First-principles data

Mn at the Σ9 symmetric tilt GB in fcc Rh with boundary plane (114) and tilt axis [1-10] (solute in place of Rh, solute density per area 0.82 nm⁻²) was studied in r²SCAN, where its min. Mn-Rh interatomic distance, d_min equals 2.67 Å, its Q_Bader of solute Mn equals 0.94 e, its grain boundary expansion relative to the clean boundary, measured along the boundary normal equals 0.01 Å and its magnetic moment of the Mn solute equals 4.00 μ_B.